Computed values

zinc-blende Si₀.₅Ge₀.₅, palladium replacing silicon, an ordered alloy, charge -1, spin 1/2, about C1 symmetry, nucleus: Ge with 3 Si at 2.36 to 2.40 Å and 1 Pd at 2.39 Å, 2.39 Å from the atom with the most spin / DD-PBE0 on HSE06 geometries (remark: not the lowest state that a search found; the ground state is unsure; sensitive to the k-mesh) / atomic spin population (Voronoi partitioning): 0.090 electrons
β-Ga2O3 [C2/m], Be on Ga's site next to Fe on Ga's site, charge -1, spin 5/2, on the Ga site with 4 O at a mean 1.84 Å and the Ga site with 6 O at a mean 2.00 Å, about C1 symmetry, nucleus: Fe with 6 O at 1.91 to 2.26 Å, part of the defect and with the most spin / PBEsol on HSE06 geometries / atomic spin population (Voronoi partitioning): 4.033 electrons
monoclinic hafnium(IV) oxide, selenium replacing oxygen, charge +1, spin 1/2, on the O site with 3 Hf at a mean 2.08 Å, about C1 symmetry, nucleus: Hf with 6 O at 2.04 to 2.27 Å and 1 Se at 2.52 Å, 2.52 Å from the atom with the most spin / r2SCAN on HSE06 geometries (remark: this charge is never the stable one) / atomic spin population (Voronoi partitioning): 0.030 electrons
4H-carborundum, gallium–hydrogen complex (Ga_Si–Hᵢ), 4H polytype, charge -1, spin 1/2, on the quasi-cubic site of Si, about Cs symmetry, nucleus: Si with 4 C at 1.88 to 1.89 Å, 3.97 Å from the atom with the most spin / PBEsol on HSE06 geometries (remark: this charge is never the stable one) / atomic spin population (Voronoi partitioning): 0.017 electrons
corundum (aluminum(III) oxide), carbon–zinc complex (C_O–Zn_Al), charge 0, spin 1/2, about C1 symmetry, nucleus: Al with 5 O at 1.80 to 2.03 Å and 1 C at 2.00 Å, 2.0 Å from the atom with the most spin / hybrid DFT (HSE06) (remark: this charge is never the stable one) / atomic spin population (Voronoi partitioning): 0.026 electrons / PAW-sphere s spin population of the atom: 0.002 electrons / Np↑ − Np↓ in the atom's PAW sphere: 0.009 electrons / d-orbital spin population in the atom's PAW sphere: 0.008 electrons
c-elemental silicon, bismuth–vacancy pair (E center) (Bi_Si–V_Si), charge 0, spin 1/2, about Cs symmetry, nucleus: Si with 3 Si at 2.34 to 2.35 Å and 1 Bi at 2.71 Å, 4.52 Å from the atom with the most spin, mean of 2 alike / PBEsol on HSE06 geometries (remark: the ground state is unsure; may be spin-contaminated) / atomic spin population (Voronoi partitioning): 0.046 electrons
ordered Hf₀.₅Zr₀.₅O₂ [Pc, #7], aluminum–nitrogen complex (Al_Hf–N_O), polar orthorhombic phase, Hf and Zr in alternate (001) planes, charge -1, spin 1/2, on the O site with 2 Hf and 1 Zr at a mean 2.11 Å, about C1 symmetry, nucleus: Hf with 6 O at 2.02 to 2.32 Å and 1 N at 2.23 Å, 2.23 Å from the atom with the most spin / PBEsol on HSE06 geometries (remark: this charge is never the stable one) / atomic spin population (Voronoi partitioning): -0.005 electrons
monoclinic InGaZnO₄ (indium gallium zinc oxide) [P2/m, #10], tungsten replacing indium, Ga and Zn ordered in rows, charge +1, spin 1, on the In site with 6 O at a mean 2.19 Å, about C2h symmetry, nucleus: W with 6 O at 2.02 to 2.13 Å, part of the defect and with the most spin / DD-PBE0 on HSE06 geometries (remark: sensitive to the k-mesh) / atomic spin population (Voronoi partitioning): 1.534 electrons
cubic diamond (carbon), substitutional indium atom, charge +1, spin 1, about C3v symmetry, nucleus: C with 4 C at 1.51 to 1.55 Å, 2.27 Å from the atom with the most spin, mean of 3 alike / r2SCAN on HSE06 geometries / atomic spin population (Voronoi partitioning): 0.033 electrons
HfSiO4 [I41/amd], Si on Hf's site next to a vacancy of Hf, charge -1, spin 1/2, about C1 symmetry, nucleus: Si with 4 O at 1.61 to 1.70 Å, 1.7 Å from the atom with the most spin / hybrid DFT (HSE06) / atomic spin population (Voronoi partitioning): -0.005 electrons / PAW-sphere s spin population of the atom: -0.004 electrons / Np↑ − Np↓ in the atom's PAW sphere: -0.009 electrons / d-orbital spin population in the atom's PAW sphere: 0.002 electrons
alpha-quartz GeO2 [P3121], F on O's site next to F on O's site, charge -1, spin 1/2, about C1 symmetry, nucleus: F with 1 Ge at 1.83 Å, part of the defect, 1.83 Å from the atom with the most spin / PBEsol on HSE06 geometries (remark: this charge is never the stable one) / atomic spin population (Voronoi partitioning): 0.014 electrons
baddeleyite (zirconium(IV) oxide), calcium–tantalum complex (Ca_Zr–Ta_Zr), charge -2, spin 1/2, about C1 symmetry, nucleus: Zr with 7 O at 1.98 to 2.34 Å, 3.9 Å from the atom with the most spin / DD-PBE0 on HSE06 geometries / atomic spin population (Voronoi partitioning): 0.036 electrons